DFT-PBEsol predicts that YScIn2N4 (Imma) (Imma order with 62% unlike pairs) has a volume of 12.6 Å³/atom.

MACE-MPA-0 (machine-learned potential) predicts that trigonal Rb2CuSbCl6 (P-3m1, no. 164) (at 1.5 GPa) has a volume of 27.7 Å³/atom.

DFT-PBEsol gives TaMnGa2 (Cmmm) a volume of 14.6 Å³/atom.

DFT-PBEsol gives Mg2SiGeN4 (Pc) (+0.75% biaxial strain in the (010) plane) a volume of 11.3 Å³/atom.